| Compound | Space group | Theory | Remark | Energy of mixing from Y2Si3N4O3 and Sc2Si3N4O3 in the P-421m structure [meV/atom] |
|---|---|---|---|---|
| Y3ScSi6N8O6 | Cm | DFT (LDA) | doubtful: it includes the strain energy of another functional's geometry | 1.461 |